a stack of α-In2Se3 (fourfold side down), α-In2Se3 (fourfold side down) and α-In2Se3 (fourfold side up) (bottom to top) in AbBcA CaAbC BaCcB stacking, sites lettered from the bottom, anions in capitals by optB86b-vdW (remark: not checked against measurements; rough, as the gap is nearly or fully closed) → E_b per interface 19.84 meV/Å², ΔV (top vacuum − bottom vacuum) -688.0 mV, OOP 2D polarization (positive when pointing up) -6.092 pC/m